Computed values

[HISS] Pt3RuSr8 [Pm-3m, no. 221]: bulk modulus = 34 GPa
[MACE-MPA-0 (machine-learned potential)] CdLiNaO2 [C2/m, no. 12]: lowest optical phonon at the zone centre (negative if imaginary) = 56.14 cm⁻¹
[TM] AlYPAs [Cc, no. 9]: formation energy = -0.87 eV per atom
[r²SCAN+SOC] Ti2Si [P4/nmm]: density of states within about 0.2 eV of the Fermi level = 0.873 states/eV per atom